Relaxed structures from a DFT study of Ir(CH2CCH2)(CO)3 adsorbed on Ir(111) precovered with 6.2 CH3C per nm²

They can include metastable forms and reference structures, such as a clean host or a free molecule. Learned potentials proposed many of the starting structures, and made any amorphous part.

A slab (C26H34Ir151O3), relaxed in rev-vdW-DF2 with the first 100 atoms held:
214
Lattice="13.643 0 0 -6.8215 11.8152 0 0 0 30" pbc="T T F"
Ir 1.364 0.788 6
Ir 4.093 0.788 6
Ir 6.821 0.788 6
Ir 9.55 0.788 6
Ir 12.279 0.788 6
Ir 0 3.151 6
Ir 2.729 3.151 6
Ir 5.457 3.151 6
Ir 8.186 3.151 6
Ir 10.914 3.151 6
Ir -1.364 5.514 6
Ir 1.364 5.514 6
Ir 4.093 5.514 6
Ir 6.822 5.514 6
Ir 9.55 5.514 6
Ir -2.729 7.877 6
Ir 0 7.877 6
Ir 2.729 7.877 6
Ir 5.457 7.877 6
Ir 8.186 7.877 6
Ir -4.093 10.24 6
Ir -1.364 10.24 6
Ir 1.364 10.24 6
Ir 4.093 10.24 6
Ir 6.822 10.24 6
Ir 0 0 8.228
Ir 2.729 0 8.228
Ir 5.457 0 8.228
Ir 8.186 0 8.228
Ir 10.914 0 8.228
Ir -1.364 2.363 8.228
Ir 1.364 2.363 8.228
Ir 4.093 2.363 8.228
Ir 6.822 2.363 8.228
Ir 9.55 2.363 8.228
Ir -2.729 4.726 8.228
Ir 0 4.726 8.228
Ir 2.729 4.726 8.228
Ir 5.457 4.726 8.228
Ir 8.186 4.726 8.228
Ir -4.093 7.089 8.228
Ir -1.364 7.089 8.228
Ir 1.364 7.089 8.228
Ir 4.093 7.089 8.228
Ir 6.821 7.089 8.228
Ir -5.457 9.452 8.228
Ir -2.729 9.452 8.228
Ir 0 9.452 8.228
Ir 2.729 9.452 8.228
Ir 5.457 9.452 8.228
Ir 0 1.575 10.456
Ir 2.729 1.575 10.456
Ir 5.457 1.575 10.456
Ir 8.186 1.575 10.456
Ir 10.914 1.575 10.456
Ir -1.364 3.938 10.456
Ir 1.364 3.938 10.456
Ir 4.093 3.938 10.456
Ir 6.822 3.938 10.456
Ir 9.55 3.938 10.456
Ir -2.729 6.301 10.456
Ir 0 6.301 10.456
Ir 2.729 6.301 10.456
Ir 5.457 6.301 10.456
Ir 8.186 6.301 10.456
Ir -4.093 8.665 10.456
Ir -1.364 8.665 10.456
Ir 1.364 8.665 10.456
Ir 4.093 8.665 10.456
Ir 6.821 8.665 10.456
Ir -5.457 11.027 10.456
Ir -2.729 11.027 10.456
Ir 0 11.027 10.456
Ir 2.729 11.027 10.456
Ir 5.457 11.027 10.456
Ir 1.364 0.788 12.684
Ir 4.093 0.788 12.684
Ir 6.821 0.788 12.684
Ir 9.55 0.788 12.684
Ir 12.279 0.788 12.684
Ir 0 3.151 12.684
Ir 2.729 3.151 12.684
Ir 5.457 3.151 12.684
Ir 8.186 3.151 12.684
Ir 10.914 3.151 12.684
Ir -1.364 5.514 12.684
Ir 1.364 5.514 12.684
Ir 4.093 5.514 12.684
Ir 6.822 5.514 12.684
Ir 9.55 5.514 12.684
Ir -2.729 7.877 12.684
Ir 0 7.877 12.684
Ir 2.729 7.877 12.684
Ir 5.457 7.877 12.684
Ir 8.186 7.877 12.684
Ir -4.093 10.24 12.684
Ir -1.364 10.24 12.684
Ir 1.364 10.24 12.684
Ir 4.093 10.24 12.684
Ir 6.822 10.24 12.684
Ir 8.197 0.001 14.903
Ir 10.925 0.01 14.909
Ir 13.637 0.004 14.925
Ir 1.36 2.365 14.909
Ir 4.087 2.371 14.886
Ir 6.84 2.37 14.876
Ir 9.555 2.364 14.926
Ir 12.26 2.361 14.893
Ir -0.01 4.72 14.902
Ir 2.721 4.72 14.86
Ir 5.459 4.731 14.892
Ir -4.097 7.105 14.919
Ir -1.365 7.096 14.909
Ir 1.365 7.099 14.893
Ir 4.085 7.102 14.882
Ir 6.831 7.089 14.872
Ir -2.73 9.443 14.903
Ir 5.49 9.447 14.89
Ir 8.183 9.449 14.88
Ir -0.002 9.463 14.868
Ir 2.724 9.458 14.906
Ir -4.1 11.811 14.913
Ir -1.368 11.811 14.89
Ir 8.18 4.718 14.952
Ir 10.889 4.707 14.951
Ir 8.129 1.542 17.07
Ir 5.431 1.568 17.098
Ir 1.406 3.962 17.133
Ir 4.06 3.974 17.112
Ir -0.03 6.255 17.117
Ir 5.455 6.319 17.1
Ir 8.176 6.294 17.14
Ir 4.052 8.655 17.128
Ir 0.034 11.02 17.134
Ir 5.432 10.963 17.066
Ir 0.029 1.609 17.25
Ir 6.761 3.915 17.236
Ir -1.362 3.951 17.227
Ir 2.717 6.329 17.23
Ir 1.359 8.647 17.241
Ir -4.07 8.702 17.238
Ir -1.377 8.706 17.246
Ir 6.812 8.679 17.235
Ir -5.476 11.061 17.247
Ir -2.689 11.081 17.163
Ir 2.761 11.065 17.156
Ir 2.741 1.561 17.328
Ir 9.487 4 17.334
Ir -2.719 6.345 17.335
Ir 10.902 1.541 17.355
C 6.776 7.003 18.431
C 4.249 0.762 18.503
C 2.735 4.698 18.463
C -1.237 5.513 18.525
C 2.78 7.917 18.514
C -5.464 9.508 18.522
C 0.015 9.526 18.495
C 1.327 0.81 18.583
C -1.328 2.407 18.551
C -2.743 7.98 18.58
C 3.625 11.684 18.899
C 6.218 3.8 18.991
C 4.945 11.039 19.097
C 9.444 4.257 19.298
Ir 9.197 2.219 19.386
H 4.841 10.039 19.55
H 5.677 11.624 19.671
C 2.793 4.6 19.946
C 6.642 6.87 19.917
C 4.576 0.734 19.961
C -1.337 2.481 20.038
C -0.891 5.571 19.974
C 2.903 7.964 19.995
C -5.518 9.582 20.004
C 0.014 9.605 19.979
C 9.671 0.304 20.068
H 5.666 0.62 20.078
C 1.352 0.908 20.066
O 5.846 3.764 20.096
C -2.811 8.066 20.06
H -0.115 4.823 20.181
O 9.525 5.06 20.173
H 5.972 6.037 20.167
H -0.456 6.549 20.228
H 1.895 11.596 20.201
H 2.828 3.544 20.258
H 3.699 5.089 20.34
H 3.825 7.459 20.324
H 7.157 9.993 20.331
H -0.871 10.144 20.348
H 0.91 10.127 20.346
H 1.417 1.964 20.368
H -0.408 2.92 20.424
H 11.466 3.101 20.397
H 1.917 5.077 20.414
H 7.607 6.658 20.405
H -3.634 7.445 20.441
H 6.207 7.784 20.351
H 0.019 8.601 20.432
H 2.94 9.008 20.35
H -2.97 9.11 20.368
H -4.725 10.239 20.384
H 2.218 0.395 20.494
H 0.454 0.476 20.532
H 12.19 1.49 20.501
H 4.291 1.672 20.463
H 2.05 7.468 20.488
H -1.895 7.723 20.547
H 8.257 8.605 20.478
H -2.724 11.706 20.486
H -1.753 5.381 20.632
C 8.077 2.265 20.857
H 10.242 0.296 21.012
O 7.444 2.155 21.826

A slab (C26H34Ir151O3), relaxed in rev-vdW-DF2 with the first 100 atoms held:
214
Lattice="13.643 0 0 -6.8215 11.8152 0 0 0 30" pbc="T T F"
Ir 1.364 0.788 6
Ir 4.093 0.788 6
Ir 6.821 0.788 6
Ir 9.55 0.788 6
Ir 12.279 0.788 6
Ir 0 3.151 6
Ir 2.729 3.151 6
Ir 5.457 3.151 6
Ir 8.186 3.151 6
Ir 10.914 3.151 6
Ir -1.364 5.514 6
Ir 1.364 5.514 6
Ir 4.093 5.514 6
Ir 6.822 5.514 6
Ir 9.55 5.514 6
Ir -2.729 7.877 6
Ir 0 7.877 6
Ir 2.729 7.877 6
Ir 5.457 7.877 6
Ir 8.186 7.877 6
Ir -4.093 10.24 6
Ir -1.364 10.24 6
Ir 1.364 10.24 6
Ir 4.093 10.24 6
Ir 6.822 10.24 6
Ir 0 0 8.228
Ir 2.729 0 8.228
Ir 5.457 0 8.228
Ir 8.186 0 8.228
Ir 10.914 0 8.228
Ir -1.364 2.363 8.228
Ir 1.364 2.363 8.228
Ir 4.093 2.363 8.228
Ir 6.822 2.363 8.228
Ir 9.55 2.363 8.228
Ir -2.729 4.726 8.228
Ir 0 4.726 8.228
Ir 2.729 4.726 8.228
Ir 5.457 4.726 8.228
Ir 8.186 4.726 8.228
Ir -4.093 7.089 8.228
Ir -1.364 7.089 8.228
Ir 1.364 7.089 8.228
Ir 4.093 7.089 8.228
Ir 6.821 7.089 8.228
Ir -5.457 9.452 8.228
Ir -2.729 9.452 8.228
Ir 0 9.452 8.228
Ir 2.729 9.452 8.228
Ir 5.457 9.452 8.228
Ir 0 1.575 10.456
Ir 2.729 1.575 10.456
Ir 5.457 1.575 10.456
Ir 8.186 1.575 10.456
Ir 10.914 1.575 10.456
Ir -1.364 3.938 10.456
Ir 1.364 3.938 10.456
Ir 4.093 3.938 10.456
Ir 6.822 3.938 10.456
Ir 9.55 3.938 10.456
Ir -2.729 6.301 10.456
Ir 0 6.301 10.456
Ir 2.729 6.301 10.456
Ir 5.457 6.301 10.456
Ir 8.186 6.301 10.456
Ir -4.093 8.665 10.456
Ir -1.364 8.665 10.456
Ir 1.364 8.665 10.456
Ir 4.093 8.665 10.456
Ir 6.821 8.665 10.456
Ir -5.457 11.027 10.456
Ir -2.729 11.027 10.456
Ir 0 11.027 10.456
Ir 2.729 11.027 10.456
Ir 5.457 11.027 10.456
Ir 1.364 0.788 12.684
Ir 4.093 0.788 12.684
Ir 6.821 0.788 12.684
Ir 9.55 0.788 12.684
Ir 12.279 0.788 12.684
Ir 0 3.151 12.684
Ir 2.729 3.151 12.684
Ir 5.457 3.151 12.684
Ir 8.186 3.151 12.684
Ir 10.914 3.151 12.684
Ir -1.364 5.514 12.684
Ir 1.364 5.514 12.684
Ir 4.093 5.514 12.684
Ir 6.822 5.514 12.684
Ir 9.55 5.514 12.684
Ir -2.729 7.877 12.684
Ir 0 7.877 12.684
Ir 2.729 7.877 12.684
Ir 5.457 7.877 12.684
Ir 8.186 7.877 12.684
Ir -4.093 10.24 12.684
Ir -1.364 10.24 12.684
Ir 1.364 10.24 12.684
Ir 4.093 10.24 12.684
Ir 6.822 10.24 12.684
Ir 2.719 0.001 14.909
Ir 10.926 0.008 14.906
Ir 13.628 0.005 14.947
Ir 1.357 2.367 14.911
Ir 4.088 2.37 14.893
Ir 6.835 2.372 14.868
Ir 9.56 2.374 14.946
Ir 12.268 2.361 14.878
Ir -0.007 4.721 14.902
Ir 2.723 4.721 14.864
Ir 5.476 4.726 14.932
Ir 8.179 4.729 14.922
Ir 10.892 4.713 14.936
Ir -4.092 7.113 14.887
Ir -1.359 7.095 14.906
Ir 1.368 7.103 14.891
Ir 4.091 7.1 14.9
Ir 6.822 7.079 14.872
Ir -2.73 9.447 14.877
Ir -0.003 9.467 14.869
Ir 2.726 9.459 14.906
Ir 5.471 9.462 14.918
Ir 8.164 9.458 14.899
Ir -1.377 11.81 14.89
Ir 1.376 11.801 14.868
Ir 8.104 1.555 17.016
Ir 5.41 1.562 17.109
Ir 1.396 3.965 17.127
Ir 4.053 3.973 17.118
Ir -0.029 6.267 17.118
Ir 5.478 6.314 17.126
Ir 8.198 6.305 17.111
Ir -4.032 8.686 17.094
Ir 4.008 8.657 17.139
Ir 0.015 11.03 17.131
Ir 2.727 11.124 17.113
Ir -1.38 3.979 17.215
Ir 9.509 3.985 17.249
Ir 2.713 6.335 17.228
Ir 1.349 8.664 17.248
Ir 6.835 8.654 17.199
Ir -2.753 11.056 17.165
Ir 2.72 1.548 17.302
Ir 0.003 1.637 17.273
Ir 10.904 1.562 17.26
Ir -2.727 6.35 17.32
Ir -1.38 8.717 17.262
Ir -5.502 11.03 17.329
Ir 6.728 3.897 17.359
Ir 5.411 10.931 17.377
C 6.849 6.994 18.433
C 4.217 0.747 18.493
C -1.401 2.441 18.534
C 2.716 4.707 18.46
C -1.256 5.55 18.521
C 2.75 7.914 18.529
C -2.816 8.022 18.541
C 0.005 9.544 18.504
C 1.32 0.862 18.587
C 6.849 10.096 18.587
C 10.17 0.302 18.826
C 6.281 3.705 19.227
C 9.348 4.214 19.246
C 4.511 11.306 19.248
Ir 8.157 2.604 19.396
H 4.224 10.368 19.75
H 12.052 0.022 19.883
C 9.266 0.833 19.892
C 2.707 4.644 19.944
C 6.907 6.811 19.912
C 4.498 0.717 19.96
C -1.446 2.588 20.015
C -0.967 5.688 19.975
C 2.855 7.943 20.012
C -3.044 8.175 20.005
C 0 9.64 19.987
H 8.459 0.112 20.107
H 5.582 0.585 20.112
C 1.353 0.968 20.072
O 5.502 3.873 20.104
O 9.697 4.967 20.106
C 6.913 9.911 20.061
H 7.114 5.763 20.16
H -0.6 6.704 20.183
H -3.353 9.213 20.217
H 11.383 3.264 20.311
H 2.799 3.602 20.288
H -0.168 4.991 20.262
H 1.775 5.069 20.348
H -3.837 7.488 20.336
H 3.789 7.46 20.343
H 7.89 9.484 20.334
H -0.9 10.163 20.343
H 4.215 1.664 20.445
H 1.742 1.955 20.366
H -0.501 3.007 20.388
H 3.559 5.195 20.367
H 5.954 7.086 20.395
H 7.711 7.411 20.359
H 2.855 8.979 20.387
H 6.125 9.222 20.397
H 0.884 10.188 20.351
H 1.991 0.199 20.525
H 0.352 0.877 20.51
H 12.028 1.638 20.54
H 2.013 7.412 20.486
H 0.02 8.64 20.452
H -2.842 11.703 20.469
H -1.849 5.494 20.601
H -2.152 7.961 20.609
H 6.789 10.841 20.624
H 9.837 0.978 20.826
C 7.91 2.711 21.247
O 7.733 2.717 22.393

A slab (C26H34Ir151O3), relaxed in rev-vdW-DF2 with the first 100 atoms held:
214
Lattice="13.643 0 0 -6.8215 11.8152 0 0 0 30" pbc="T T F"
Ir 1.364 0.788 6
Ir 4.093 0.788 6
Ir 6.821 0.788 6
Ir 9.55 0.788 6
Ir 12.279 0.788 6
Ir 0 3.151 6
Ir 2.729 3.151 6
Ir 5.457 3.151 6
Ir 8.186 3.151 6
Ir 10.914 3.151 6
Ir -1.364 5.514 6
Ir 1.364 5.514 6
Ir 4.093 5.514 6
Ir 6.822 5.514 6
Ir 9.55 5.514 6
Ir -2.729 7.877 6
Ir 0 7.877 6
Ir 2.729 7.877 6
Ir 5.457 7.877 6
Ir 8.186 7.877 6
Ir -4.093 10.24 6
Ir -1.364 10.24 6
Ir 1.364 10.24 6
Ir 4.093 10.24 6
Ir 6.822 10.24 6
Ir 0 0 8.228
Ir 2.729 0 8.228
Ir 5.457 0 8.228
Ir 8.186 0 8.228
Ir 10.914 0 8.228
Ir -1.364 2.363 8.228
Ir 1.364 2.363 8.228
Ir 4.093 2.363 8.228
Ir 6.822 2.363 8.228
Ir 9.55 2.363 8.228
Ir -2.729 4.726 8.228
Ir 0 4.726 8.228
Ir 2.729 4.726 8.228
Ir 5.457 4.726 8.228
Ir 8.186 4.726 8.228
Ir -4.093 7.089 8.228
Ir -1.364 7.089 8.228
Ir 1.364 7.089 8.228
Ir 4.093 7.089 8.228
Ir 6.821 7.089 8.228
Ir -5.457 9.452 8.228
Ir -2.729 9.452 8.228
Ir 0 9.452 8.228
Ir 2.729 9.452 8.228
Ir 5.457 9.452 8.228
Ir 0 1.575 10.456
Ir 2.729 1.575 10.456
Ir 5.457 1.575 10.456
Ir 8.186 1.575 10.456
Ir 10.914 1.575 10.456
Ir -1.364 3.938 10.456
Ir 1.364 3.938 10.456
Ir 4.093 3.938 10.456
Ir 6.822 3.938 10.456
Ir 9.55 3.938 10.456
Ir -2.729 6.301 10.456
Ir 0 6.301 10.456
Ir 2.729 6.301 10.456
Ir 5.457 6.301 10.456
Ir 8.186 6.301 10.456
Ir -4.093 8.665 10.456
Ir -1.364 8.665 10.456
Ir 1.364 8.665 10.456
Ir 4.093 8.665 10.456
Ir 6.821 8.665 10.456
Ir -5.457 11.027 10.456
Ir -2.729 11.027 10.456
Ir 0 11.027 10.456
Ir 2.729 11.027 10.456
Ir 5.457 11.027 10.456
Ir 1.364 0.788 12.684
Ir 4.093 0.788 12.684
Ir 6.821 0.788 12.684
Ir 9.55 0.788 12.684
Ir 12.279 0.788 12.684
Ir 0 3.151 12.684
Ir 2.729 3.151 12.684
Ir 5.457 3.151 12.684
Ir 8.186 3.151 12.684
Ir 10.914 3.151 12.684
Ir -1.364 5.514 12.684
Ir 1.364 5.514 12.684
Ir 4.093 5.514 12.684
Ir 6.822 5.514 12.684
Ir 9.55 5.514 12.684
Ir -2.729 7.877 12.684
Ir 0 7.877 12.684
Ir 2.729 7.877 12.684
Ir 5.457 7.877 12.684
Ir 8.186 7.877 12.684
Ir -4.093 10.24 12.684
Ir -1.364 10.24 12.684
Ir 1.364 10.24 12.684
Ir 4.093 10.24 12.684
Ir 6.822 10.24 12.684
Ir -0.012 0.021 14.949
Ir 2.725 0.017 14.88
Ir 10.927 0.007 14.899
Ir 1.347 2.37 14.891
Ir 4.08 2.369 14.904
Ir 6.828 2.371 14.876
Ir 9.54 2.37 14.929
Ir 12.269 2.362 14.894
Ir -0.001 4.718 14.896
Ir 2.734 4.725 14.923
Ir 5.466 4.725 14.935
Ir 8.163 4.726 14.925
Ir 10.882 4.706 14.894
Ir -4.097 7.098 14.894
Ir -1.369 7.098 14.882
Ir 1.355 7.091 14.916
Ir 4.097 7.106 14.92
Ir 6.83 7.081 14.877
Ir -2.724 9.44 14.876
Ir 0.001 9.465 14.866
Ir 2.731 9.451 14.899
Ir 5.468 9.457 14.925
Ir 8.166 9.46 14.879
Ir -1.377 11.813 14.89
Ir 1.381 11.796 14.87
Ir 8.099 1.525 17.014
Ir 5.415 1.554 17.141
Ir -1.408 3.956 17.126
Ir 0.005 6.243 17.12
Ir -2.678 6.339 17.139
Ir 8.154 6.318 17.112
Ir -4.021 8.684 17.141
Ir 4.016 8.681 17.118
Ir -5.473 10.968 17.12
Ir 0.001 11.03 17.132
Ir -2.796 11.066 17.131
Ir 2.754 11.087 17.104
Ir 2.733 1.568 17.228
Ir 4.127 4.004 17.157
Ir 9.568 4.062 17.203
Ir -1.366 8.678 17.213
Ir 6.828 8.655 17.244
Ir 0.011 1.613 17.287
Ir 10.863 1.554 17.288
Ir 1.386 3.96 17.285
Ir 5.453 6.298 17.283
Ir 1.352 8.694 17.253
Ir 6.807 3.847 17.371
Ir 2.709 6.337 17.444
Ir 5.482 10.983 17.368
C 4.138 0.738 18.482
C -1.422 2.467 18.492
C 6.894 7.045 18.503
C -2.757 7.871 18.48
C -0.034 9.535 18.491
C 6.993 10.203 18.537
C 1.451 2.373 18.552
C 4.172 5.43 18.595
C 1.144 5.505 18.573
C 2.768 8.116 18.571
C 10.192 0.167 18.851
C 6.607 3.309 19.241
C 9.694 4.318 19.169
C 4.628 11.325 19.264
Ir 8.582 2.592 19.367
H 8.257 0.09 19.822
H 4.466 10.368 19.779
H 12.11 0.132 19.878
C 9.224 0.608 19.88
C 4.287 0.59 19.955
C 1.611 2.36 20.03
C -1.484 2.588 19.986
O 10.185 4.996 20.013
C 0.805 5.628 20.017
C 7.039 6.965 19.981
C -2.851 7.877 19.964
C 2.933 8.397 20.024
C -0.094 9.591 19.977
C 7.253 10.247 20.002
C 4.125 5.329 20.081
H 5.27 0.149 20.179
O 5.846 3.201 20.151
H -0.18 5.172 20.197
H 2.727 9.463 20.206
H -5.422 9.767 20.211
H 11.123 2.494 20.337
H 2.622 2.709 20.286
H -1.128 3.57 20.324
H 7.173 5.919 20.302
H 0.708 6.689 20.293
H -3.742 7.327 20.296
H 7.92 7.53 20.317
H -2.908 8.912 20.341
H -1.036 10.049 20.308
H 1.504 1.339 20.432
H 3.598 4.416 20.388
H -1.983 7.376 20.423
H 3.966 8.198 20.354
H -0.047 8.581 20.414
H 0.735 10.18 20.397
H -6.333 11.289 20.357
H -3.321 11.751 20.369
H 4.259 1.56 20.47
H -0.887 1.817 20.492
H 0.896 3.01 20.543
H 5.123 5.276 20.522
H 3.602 6.184 20.521
H 6.155 7.376 20.498
H 6.475 9.731 20.589
H 1.541 5.162 20.689
H 2.251 7.821 20.667
H 9.638 0.536 20.899
C 8.483 2.823 21.219
O 8.382 2.933 22.369

A slab (C26H34Ir151O3), relaxed in rev-vdW-DF2 with the first 100 atoms held:
214
Lattice="13.643 0 0 -6.8215 11.8152 0 0 0 30" pbc="T T F"
Ir 1.364 0.788 6
Ir 4.093 0.788 6
Ir 6.821 0.788 6
Ir 9.55 0.788 6
Ir 12.279 0.788 6
Ir 0 3.151 6
Ir 2.729 3.151 6
Ir 5.457 3.151 6
Ir 8.186 3.151 6
Ir 10.914 3.151 6
Ir -1.364 5.514 6
Ir 1.364 5.514 6
Ir 4.093 5.514 6
Ir 6.822 5.514 6
Ir 9.55 5.514 6
Ir -2.729 7.877 6
Ir 0 7.877 6
Ir 2.729 7.877 6
Ir 5.457 7.877 6
Ir 8.186 7.877 6
Ir -4.093 10.24 6
Ir -1.364 10.24 6
Ir 1.364 10.24 6
Ir 4.093 10.24 6
Ir 6.822 10.24 6
Ir 0 0 8.228
Ir 2.729 0 8.228
Ir 5.457 0 8.228
Ir 8.186 0 8.228
Ir 10.914 0 8.228
Ir -1.364 2.363 8.228
Ir 1.364 2.363 8.228
Ir 4.093 2.363 8.228
Ir 6.822 2.363 8.228
Ir 9.55 2.363 8.228
Ir -2.729 4.726 8.228
Ir 0 4.726 8.228
Ir 2.729 4.726 8.228
Ir 5.457 4.726 8.228
Ir 8.186 4.726 8.228
Ir -4.093 7.089 8.228
Ir -1.364 7.089 8.228
Ir 1.364 7.089 8.228
Ir 4.093 7.089 8.228
Ir 6.821 7.089 8.228
Ir -5.457 9.452 8.228
Ir -2.729 9.452 8.228
Ir 0 9.452 8.228
Ir 2.729 9.452 8.228
Ir 5.457 9.452 8.228
Ir 0 1.575 10.456
Ir 2.729 1.575 10.456
Ir 5.457 1.575 10.456
Ir 8.186 1.575 10.456
Ir 10.914 1.575 10.456
Ir -1.364 3.938 10.456
Ir 1.364 3.938 10.456
Ir 4.093 3.938 10.456
Ir 6.822 3.938 10.456
Ir 9.55 3.938 10.456
Ir -2.729 6.301 10.456
Ir 0 6.301 10.456
Ir 2.729 6.301 10.456
Ir 5.457 6.301 10.456
Ir 8.186 6.301 10.456
Ir -4.093 8.665 10.456
Ir -1.364 8.665 10.456
Ir 1.364 8.665 10.456
Ir 4.093 8.665 10.456
Ir 6.821 8.665 10.456
Ir -5.457 11.027 10.456
Ir -2.729 11.027 10.456
Ir 0 11.027 10.456
Ir 2.729 11.027 10.456
Ir 5.457 11.027 10.456
Ir 1.364 0.788 12.684
Ir 4.093 0.788 12.684
Ir 6.821 0.788 12.684
Ir 9.55 0.788 12.684
Ir 12.279 0.788 12.684
Ir 0 3.151 12.684
Ir 2.729 3.151 12.684
Ir 5.457 3.151 12.684
Ir 8.186 3.151 12.684
Ir 10.914 3.151 12.684
Ir -1.364 5.514 12.684
Ir 1.364 5.514 12.684
Ir 4.093 5.514 12.684
Ir 6.822 5.514 12.684
Ir 9.55 5.514 12.684
Ir -2.729 7.877 12.684
Ir 0 7.877 12.684
Ir 2.729 7.877 12.684
Ir 5.457 7.877 12.684
Ir 8.186 7.877 12.684
Ir -4.093 10.24 12.684
Ir -1.364 10.24 12.684
Ir 1.364 10.24 12.684
Ir 4.093 10.24 12.684
Ir 6.822 10.24 12.684
Ir 2.715 0.01 14.901
Ir 10.92 0.004 14.899
Ir 1.353 2.387 14.922
Ir 4.084 2.367 14.869
Ir 6.829 2.361 14.887
Ir 9.561 2.368 14.925
Ir 12.273 2.365 14.885
Ir 0.001 4.734 14.877
Ir 2.731 4.725 14.876
Ir 5.487 4.715 14.935
Ir 8.179 4.72 14.925
Ir 10.918 4.701 14.937
Ir -4.096 7.103 14.896
Ir -1.38 7.093 14.889
Ir 1.367 7.085 14.916
Ir 4.094 7.102 14.89
Ir 6.827 7.084 14.879
Ir 5.491 9.449 14.901
Ir 8.182 9.448 14.88
Ir -2.719 9.463 14.919
Ir -0.003 9.462 14.875
Ir 2.725 9.457 14.907
Ir -1.374 11.811 14.875
Ir 1.356 11.792 14.896
Ir 6.804 11.807 14.937
Ir 8.156 1.557 17.017
Ir 2.678 1.583 17.139
Ir 5.418 1.608 17.096
Ir 4.085 3.931 17.11
Ir -0.034 6.29 17.09
Ir 5.474 6.302 17.116
Ir 8.179 6.281 17.142
Ir -2.769 6.376 17.141
Ir 4.066 8.671 17.132
Ir 5.4 10.968 17.111
Ir -2.727 11.076 17.138
Ir 2.733 11.099 17.124
Ir -1.358 3.94 17.239
Ir 9.574 4.026 17.21
Ir 1.384 8.654 17.243
Ir -5.457 11.062 17.237
Ir 0.002 1.574 17.282
Ir 10.889 1.564 17.315
Ir 1.392 3.995 17.304
Ir 2.775 6.331 17.258
Ir -1.35 8.647 17.255
Ir -4.063 8.71 17.268
Ir 6.817 8.683 17.267
Ir 0.007 11.033 17.27
Ir 6.787 3.881 17.426
C 5.373 0.111 18.436
C 6.803 6.979 18.442
C 1.426 0.842 18.533
C 2.883 4.726 18.516
C -0.035 4.883 18.49
C -2.726 7.853 18.541
C 2.818 7.927 18.527
C 0.037 9.418 18.542
C -5.443 9.519 18.539
C 12.275 2.363 18.561
C 10.355 0.138 18.837
C 4.77 11.164 19.129
C 9.631 4.206 19.214
C 6.506 3.545 19.281
Ir 8.524 2.533 19.399
H 4.56 10.194 19.604
H 5.564 11.676 19.691
C 5.238 0.316 19.911
C 9.453 0.644 19.911
C -0.131 5.206 19.946
C 6.744 6.801 19.927
H 8.552 0.016 20.015
C 1.583 0.975 20.006
C 3.073 4.667 19.988
C -2.739 7.806 20.024
C 2.999 7.981 20.002
C 0.096 9.376 20.026
C -5.447 9.605 20.023
H 4.638 1.219 20.102
C -1.373 2.412 20.051
O 10.088 4.921 20.054
H 0.37 6.167 20.146
O 5.808 3.574 20.238
H -1.19 5.304 20.229
H 6.151 5.911 20.178
H 2.513 0.497 20.347
H 1.641 2.041 20.276
H 3.116 3.622 20.332
H 4.03 5.131 20.262
H 3.962 7.524 20.281
H 6.222 0.475 20.385
H -0.378 2.662 20.435
H 11.56 3.16 20.428
H 7.745 6.651 20.365
H -3.608 7.24 20.387
H -1.841 7.308 20.416
H 6.27 7.67 20.409
H 0.218 8.339 20.374
H -2.778 8.824 20.443
H 2.998 9.023 20.362
H 0.95 9.962 20.401
H 7.25 10.043 20.383
H -4.619 10.241 20.367
H -2.081 11.28 20.404
H 11.99 1.446 20.49
H 2.276 5.186 20.535
H 2.205 7.44 20.541
H 8.319 8.625 20.495
H -0.815 9.771 20.489
H 0.743 0.526 20.559
H 0.327 4.449 20.597
H 9.966 0.692 20.886
C 8.346 2.703 21.249
O 8.202 2.756 22.398
